Computed values

gallium aluminum nitride (Ga₂AlN₃) (Cc, monoclinic), substitutional Cd impurity at the Al site (Cd_Al), sublattice concentration 1/6; SevenNet-l3i5 (machine-learned potential); substitutional energy: 5.1 eV
Ta₄RuRh₃Ga₂Al₂ (Imm2, orthorhombic); r2SCAN meta-GGA; electronic DOS in a window of about ±0.4 eV centered on the Fermi energy: 0.430 states/eV per atom; Voigt–Reuss–Hill shear modulus: 67.33 GPa; isotropic Young's modulus in the Voigt–Reuss–Hill (VRH) scheme: 182.8 GPa; mixing energy relative to Ta₂Rh₂GaAl and Ta₂Ru₂GaAl in the P6̄m2 structure: -12.40 meV/atom; isotropic Poisson ratio (VRH): 0.357; longitudinal sound velocity vl (polycrystalline): 4.993 km/s
hafnium manganese arsenide (HfMn₄As₂) (P4₂/mnm, tetragonal), (100)-oriented surface, d_slab = 10.4 Å; rev-vdW-DF2 (remark: doubtful); WF: 4.5 eV
gadolinium platinum phosphide (GdPtP), (112̄0) surface slab, ~10 Å thick; PBEsol+U+D3(BJ); magnetic moment: 2.4 μ_B/atom
OsTlOCl₄ (C2/m, monoclinic), isolated sheet, number of layers: 2; r2SCAN+rVV10 (remark: doubtful); energy of cleavage: 0.3 J m-2
Fe2IrAl3 (P4/mmm); r2SCAN meta-GGA (remark: doubtful: it includes the strain energy of another functional's geometry); formation energy per atom: -0.5 eV atom⁻¹
lead palladium chloride (Pb₂PdCl₆) (P2₁/c, monoclinic), (001)-oriented surface, d_slab = 16.1 Å; BEEF-vdW; EA: 5.0 eV
La₂Sb₄O₈BrCl (I4/mmm, tetragonal); DFT (PBEsol); cell volume per atom: 17 A^3/atom
titanium gallium aluminum nitride (Ti₄GaAlN₂) (P6̄m2, hexagonal); DFT (PBEsol); bulk modulus: 169 GPa
Cu₂HgSiS₄ (Pmn2₁, orthorhombic), substitutional Au impurity at the Si site (Au_Si), sublattice concentration 1/4; r2SCAN meta-GGA; calculated largest eigenvalue gap in the neighborhood of the Fermi level: 0.585 eV; calculated occupied-unoccupied gap: 0.000 eV
Hf-Ta-Ga compound Hf₃Ta₂Ga₃ (P6₃/mcm, hexagonal), substitutional Ge impurity at the Ga site (Ge_Ga), sublattice concentration 1/12; r2SCAN+SOC (remark: doubtful: it includes the strain energy of another functional's geometry); substitutional energy: -0.7 eV
nickel oxide (Ni₃O₈) (R3̄, rhombohedral); PBEsol+DMFT (remark: not the ground state); largest long-lived d-shell local moment in the paramagnetic state: 1.254 μB; maximum instantaneous local moment of a d shell: 1.611 μB
LiTiSi₂O₆(001) surface (C2/c, monoclinic), d_slab = 9.9 Å; r2SCAN meta-GGA; magnetic moment: 0.0 μ_B/atom
tungsten rhenium sulfide (WReS₄) (P1̄, triclinic), isolated sheet, number of layers: 2; TM; EA: 5.6 eV
calcium cobalt silicide (CaCoSi) (P4/nmm, tetragonal), substitutional Rh impurity at the Co site (Rh_Co), sublattice concentration 1/8; DFT (PBEsol); electronic DOS in a window of about ±0.4 eV centered on the Fermi energy: 0.629 states/eV per atom
Mn-Pd-Ag compound Mn₄Pd₅Ag (P4/mmm, tetragonal), substitutional Fe impurity at the Mn site (Fe_Mn) (next to 1 Ag, 5 Mn and 8 Pd), doped with 25% iron; r2SCAN-L (remark: not the ground state); electronic DOS in a window of about ±0.4 eV centered on the Fermi energy: 0.513 states/eV per atom; spin polarization around the Fermi energy: -48.51 %; net magnetic moment of the simulation cell (spin only): 16.91 μB; maximum local spin moment: 4.057 μB
GaBN2 (P-4m2); DD-r2SCANH; calculated electronic band gap: 4.9 eV
NaCl-type indium(III) phosphide, substitutional Ag impurity at the In site (Ag_In), doped with 12.5% silver; r2SCAN meta-GGA; lattice constant a: 5.481 Å; doped-site bond distance d_avg, averaged over the 6 nearest neighbours: 2.684 Å; lattice volume change on a per-atom basis: -0.814 %
PtSTe (C2/m, monoclinic); r2SCAN+rVV10; lattice constant a: 12.06 Å; b lattice parameter: 3.815 Å; unit cell dimension c: 6.567 Å
Sr-Ag-Ga-Al compound Sr₂AgGa₃Al₄ (P4̄m2, tetragonal), substitutional Cd impurity at the Ag site (Cd_Ag), sublattice concentration 1/4; PET-OMAD-S (machine-learned potential); substitutional energy: 0.2 eV
Ca3Ni7Zn2 (C2/m), In substituting for Zn, 1 in 6; r2SCAN+rVV10; substitutional energy: 0.4 eV
Pt-Ni compound PtNi₃ (I4/mmm, tetragonal), (100)-oriented surface, d_slab = 5.4 Å; HSE06 hybrid DFT (remark: doubtful: the cells may be in different spin or electronic states, so their differences needn't come from the stated change); electronic DOS in a window of about ±0.2 eV centered on the Fermi energy: 0.265 states/eV per atom; spin polarization around the Fermi energy: -10.77 %; maximum local spin moment: 1.326 μB
ordered Ga₀.₇₅Al₀.₂₅P (I2₁2₁2₁, orthorhombic), neutral P vacancy (V_P) (next to 4 Ga), 32-site supercell; MS1 (remark: doubtful); calculated largest eigenvalue gap in the neighborhood of the Fermi level: 0.526 eV
vanadium palladium antimonide (V₆PdSb) (Pm3̄, cubic), substitutional Pt impurity at the Pd site (Pt_Pd), sublattice concentration 1/4; r2SCAN meta-GGA (remark: doubtful); net magnetic moment of the simulation cell (spin only): 11.77 μB